Within PBE, MgPdTe (No. 216) is found to have a density ρ of 6.51 g/cm³, a formation energy ΔEcp relative to the most competing phases of -11 meV/atom, an E_coh of 3.22 eV atom⁻¹ and a N(EF) of 0.07 per eV per atom.